DFT results

Au2GeSe3 in Imm2, orthorhombic
functional: LDA
computed bandgap energy: 0.00 eV

Lu3Y2GaN6 in P-6m2
functional: MACE-MPA-0 (machine-learned potential)
polycrystalline shear modulus in the Voigt-Reuss-Hill approximation: 46.35 GPa
Hill Young's modulus E_H: 123.3 GPa
stiffness matrix element C11: 155.8 GPa
stiffness matrix element C12: 119.0 GPa
stiffness matrix element C13: 71.10 GPa
stiffness matrix element C33: 257.9 GPa